DFT results

Task: estimate the RPBE//r2SCAN+rVV10 result for the etch step (*N)2TiF2 + HF(g) + H2O(g) → (*N)TiF3 + *NH + H2O(g) (HF breaking the Ti-N back bond, with H2O as the proton's relay; once the site has reacted with 1 HF; Ti in place of the reacting Si atom; the site also has a dative bond to *NH2) on β-Si3N4(0001) with surface densities of 6.0 NH2/nm² and 6.0 NH/nm² (surface area of 1.50 nm² per cell) (remark: not checked against measurements; a proton is already shared or passed in the adsorbed state).
Answer: joint adsorption energy of both molecules prior to reaction, with negative values for bound states -0.61 eV

Q: What does LDA give for the polar Pca2₁ phase of HfO2 with 6.25 cat.% Lu and compensating vacancies on 1.56% of O sites ((111) film, 0% biaxial strain, Hf30Lu2O63 SQS cell, single domain, axis 1 = long axis, axis 3 ∥ P (fluorite reference)) (remark: not checked against measurements)?
A: The elastic tensor component C11 is 412 GPa, the elastic tensor component C22 is 403 GPa, the elastic tensor component C33 is 398 GPa, the elastic tensor component C23 is 139 GPa, the elastic tensor component C13 is 135 GPa and the elastic tensor component C12 is 169 GPa.

Task: estimate the HSE06 result for P on Si's site in ZrSiO4 (I41/amd) (charge -2, spin 1/2, about C1 symmetry, nucleus: Zr with 8 O at 2.10 to 2.34 Å, 3.1 Å from the atom with the most spin) (remark: this charge is never the stable one; the isotropic part is numerically unsure by about 3 MHz; the isotropic part lacks core polarization).
Answer: ⁹¹Zr principal hyperfine coupling constant of smallest magnitude 4.69 MHz, intermediate-magnitude principal value of the ⁹¹Zr hyperfine tensor 7.62 MHz and largest-magnitude principal value of the ⁹¹Zr hyperfine tensor 9.22 MHz

Q: What does HSE06 give for a complex of lithium at the aluminum position and a nitrogen vacancy in 2H-aluminium nitride (charge +2, spin 1/2, about Cs symmetry, nucleus: N with 3 Al at 1.88 to 1.90 Å and 1 Li at 2.20 Å, with the most spin)?
A: The net p-electron spin within the atom's projector augmented-wave sphere is 0.467 electrons.

Q: What does HSE06-D3(BJ)//r2SCAN+rVV10 give for the reaction Fe(CH3)2* + F* + Al(CH3)3(g) → Fe(CH3)3* + AlF(CH3)2(g) at a top Fe atom (originally bonded to 5 F) on 5-fold site on the FeF3(01-12) surface (surface area of 1.33 nm² per cell) (remark: not checked against measurements; a state may be metastable; its electronic state is in doubt)?
A: The ligand uptake energy (negative = exothermic) is 0.08 eV.

Q: What does r2SCAN ΔSCF on r2SCAN+rVV10 geometries give for a surface O atom (bonded to H and 2 Ti; 1.3 Å below the adsorbate-free surface's top heavy atom) beside intact adsorbed SiCl4 on anatase TiO2(001) hydroxylated to 4.7 terminal OH groups/nm² (adsorption density 0.78 nm⁻²) (remark: its lab check passed, but had no case like this; the real surface's full reconstruction is left out)?
A: The E_B(O 1s) (adsorbate-free surface E_vac = 0, calibrated to one experimental line) is 537.00 eV, the E_B(O 1s) − E_B(substrate O 1s) is 1.35 eV, the initial-state contribution to the O 1s core-level shift relative to the substrate peak is 0.31 eV and the final-state term of ΔE_B(O 1s) relative to the substrate peak is 1.04 eV.

Q: What does RPBE//r2SCAN+rVV10 give for the etch reaction PdCl2(s) + 2 HBr(g) → PdBr2(g) + 2 HCl(g) of crystalline PdCl2 (Pnnm) (remark: only r2SCAN+rVV10 has a lab check's verdict; another spin state is close in energy)?
A: The overall energy of reaction per atom etched is 0.86 eV.

Task: estimate the r2SCAN+rVV10 result for a bilayer of α-In2Se3-type Al2Te3 (fourfold side down) in AbBcA CaAbC stacking (sites lettered from the bottom, anions in capitals) (remark: rough, as the gap is nearly or fully closed).
Answer: interlayer spacing d (between the facing atomic planes) 3.590 Å, interlayer shear mode (SM) frequency for rigid layers 10.7 cm^-1 and out-of-plane rigid-layer mode frequency 20.5 cm^-1

Task: estimate the PBE0-D3(BJ)//ωB97X-D3(BJ) result for the gas-phase dissociative electron attachment e⁻ + Mn(EtCp)(OH) → Mn(OH)⁻ + EtCp (remark: not checked against measurements).
Answer: reaction threshold energy from thermochemistry at 0 K 2.28 eV

Q: What does HSE06 on r2SCAN geometries give for a Zn atom (neighbours O at 1.94, 1.98 and 2.00 Å; H at 1.64 Å; nearest metal Zn at 2.74 Å; 1.64 Å from the defect) at an O vacancy holding one H (charge -1; as H on metal; the missing O was bonded to 2 In and 2 Zn; nearest metals Zn at 1.9 Å, In at 1.9 Å, Zn at 2.1 Å, In at 2.4 Å and Zn at 2.7 Å) in amorphous ternary oxide containing indium and zinc in a mole ratio of 1 to 3 (remark: such values missed their lab check; a learned potential made the glass; it may ionize in a larger cell; metals trap two of the electrons, and in HSE06 such forms are almost never as stable as charge +1)?
A: The ⁶⁷Zn NQCC (C_Q) is -11.7 MHz and the EFG asymmetry parameter η is 0.40.

Q: What does r2SCAN+rVV10 give for the reaction O-Mn(EtCp)* + H2 → O-MnH* + EtCpH (co-reactant's ligand exchange; following O-H* + Mn(EtCp)2 → O-Mn(EtCp)* + EtCpH; the grafted Mn is bonded to one O and one OH of the surface) on α-cristobalite SiO2(101) with 4.9 single silanols per nm² (1.63 nm² cell) (remark: not checked against measurements)?
A: The E_ads of the unreacted molecule (negative = bound) is -0.07 eV, the energy change on going from the separated reactants to the separated products is 1.29 eV, the E(adsorbed products) − E(separated reactants), before desorption is 0.39 eV and the energy of desorption of the gaseous product is 0.89 eV.

Task: estimate the PBEsol on HSE06 geometries result for Al on Zr's site next to Cl on O's site in monoclinic ZrO2 (P21/c) (charge -1, spin 1/2, on the O site with 3 Zr at a mean 2.09 Å, about C1 symmetry, nucleus: Zr with 7 O at 2.05 to 2.31 Å, 5.65 Å from the atom with the most spin) (remark: hardly checked against measurements for such a metal; the orbital term is left out, and may be large; the isotropic part lacks core polarization).
Answer: ⁹¹Zr dipolar hyperfine term T (A∥ = a_iso + 2T) 0.58 MHz